Task: estimate the r²SCAN result for vanadium on the Cd site in chalcopyrite CdSiP2 (substitution level 1/10).
Answer: substitution energy E_sub 0.50 eV

Q: What does PBEsol give for a Pb_In center in MnRh2In in No. 225 (substitution level 1/8) (remark: not the ground state)?
A: The substitution energy E_sub is 0.64 eV.

Q: What does r2SCAN+D3(BJ) give for a C_P center in NiAs-type AlP in No. 194 (substitution level 1/18) (remark: doubtful: it includes the strain energy of another functional's geometry)?
A: The substitution energy E_sub is 2.17 eV.

Task: estimate the MACE-MPA-0 (machine-learned potential) result for an In_Si center (4-fold site) in Ca2Rh4AlSi3 in No. 21 (substitution level 1/9).
Answer: substitution energy E_sub 0.76 eV

Q: What does HSE06 give for a Ge_Nb center (12-fold site) in Nb5Te4 in No. 87 (substitution level 1/15) (remark: doubtful: the cells may differ in a second way, such as a distortion that only some of them made, so their differences needn't come from the stated change)?
A: The substitution energy E_sub is -0.30 eV.

Q: What does AM05 give for Ge substituting for Al (site 2 of 2) in HgAl2S4 in I-4 (1 in 16) (remark: doubtful: it includes the strain energy of another functional's geometry)?
A: The substitution energy E_sub is 2.84 eV.

Task: estimate the r2SCAN+rVV10 result for an I_Se center (site 4 of 6) in Sn2Ge2Se3Te in No. 6 (substitution level 1/12).
Answer: substitution energy E_sub 0.74 eV

Task: estimate the r2SCAN+SOC result for Nb substituting for Zr in ZrTi3Au4 in P4mm (1 in 4).
Answer: substitution energy E_sub 0.64 eV

Q: What does PBEsol give for a Ge_Si center in Mg3ZnSi2O8 in No. 164 (substitution level 1/6)?
A: The substitution energy E_sub is 3.35 eV.

Task: estimate the HSE06 result for Ru substituting for Ge (site 2 of 2) in 4H-Ge in P63/mmc (1 in 32).
Answer: substitution energy E_sub 1.43 eV

Q: What does PET-OMAD-S (machine-learned potential) give for Zn substituting for Ge in SrMg6Ge2 in P4/mmm (1 in 8)?
A: The substitution energy E_sub is 0.66 eV.

Task: estimate the r²SCAN result for a Mg_Mn center in MnCo2Ge in No. 225 (substitution level 1/8).
Answer: substitution energy E_sub 1.19 eV